{"formula": "gaseous VO2", "case": "name: vanadium dioxide", "xc": "PBE0-D3(BJ)//ωB97X-D3(BJ)", "remark": "not checked against measurements; not a one-electron transition, so may not be a spectrum's first strong band", "VEA [eV]": 1.91, "anion vertical electron detachment energy (VEDE) [eV]": 2.06}
{"formula": "gaseous Zr(NH2)2", "case": "name: diamidozirconium", "xc": "B2GP-PLYP-D3(BJ)//ωB97X-D3(BJ)", "remark": "not checked against measurements; a ground state's spin is unsure; spin-contaminated", "VEA [eV]": 0.37, "EA (adiabatic) [eV]": 0.51}
{"formula": "gaseous Cr(CO)2", "case": "name: dicarbonylchromium", "xc": "B2GP-PLYP-D3(BJ)//ωB97X-D3(BJ)", "remark": "not checked against measurements; lacks the spin-orbit correction", "VEA [eV]": 0.63}
{"formula": "gaseous ZrI3", "case": "name: zirconium triiodide", "xc": "B2GP-PLYP-D3(BJ)//ωB97X-D3(BJ)", "remark": "not checked against measurements; probably a little low, as the bonds to iodine come out too short", "VEA [eV]": 1.33}
{"formula": "gaseous OsH", "case": "name: osmium monohydride", "xc": "CCSD(T)//ωB97X-D3(BJ)", "remark": "not checked against measurements; spin-contaminated", "VEA [eV]": 0.96}
{"formula": "gaseous Ir(CO)2", "case": "name: dicarbonyliridium", "xc": "r²SCAN-D4//ωB97X-D3(BJ)", "remark": "not checked against measurements; includes a large, rough spin-orbit shift", "VEA [eV]": 1.35}
{"formula": "gaseous Ru(CO)", "case": "name: carbonylruthenium", "xc": "ωB97M-V//ωB97X-D3(BJ)", "remark": "not checked against measurements; unsure, as CCSD(T) disagrees; spin-contaminated", "VEA [eV]": 0.86}
{"formula": "gaseous WMe5", "case": "name: pentamethyltungsten", "xc": "ωB97M-V//ωB97X-D3(BJ)", "remark": "not checked against measurements; spin-contaminated", "VEA [eV]": 0.16}
{"formula": "gaseous Ir(CO)(CNMe)", "case": "name: carbonyl(methyl isocyanide)iridium", "xc": "PBE0-D3(BJ)//ωB97X-D3(BJ)", "remark": "not checked against measurements; includes a large, rough spin-orbit shift", "VEA [eV]": 0.47}
{"formula": "gaseous Ru(O2CH)", "case": "name: (formato)ruthenium", "xc": "PBE0-D3(BJ)//ωB97X-D3(BJ)", "remark": "not checked against measurements; not a one-electron transition, so may not be a spectrum's first strong band", "VEA [eV]": 0.95, "anion vertical electron detachment energy (VEDE) [eV]": 1.34}
{"formula": "gaseous SiS2", "case": "name: silicon disulfide", "xc": "r²SCAN-D4//ωB97X-D3(BJ)", "remark": "not checked against measurements", "VEA [eV]": 0.68, "EA (adiabatic) [eV]": 1.92, "anion vertical electron detachment energy (VEDE) [eV]": 2.72}
{"formula": "gaseous [AlBr3]2", "case": "name: aluminium tribromide dimer", "xc": "PBE0-D3(BJ)//ωB97X-D3(BJ)", "remark": "not checked against measurements", "VEA [eV]": 0.33, "adiabatic EA with rearrangement of the anion [eV]": 2.00, "anion vertical detachment energy (after anion rearrangement) [eV]": 4.61}